Simulation summary

FeMoF6 (space group Imma), (013) surface; r²SCAN+U (remark: may be polar); surface energy 0.58 J m-2